Ca3PbO4 [Pm-3m] | r²SCAN | B_0 112 GPa
B2 RuTi [Pm-3m] | r²SCAN | B_0 230 GPa
CdZnAgPd [F-43m] | GGA-PBEsol | B_0 127 GPa
Bi3Cd4Cs [P4/mmm] | MACE-MPA-0 (machine-learned potential) | B_0 14 GPa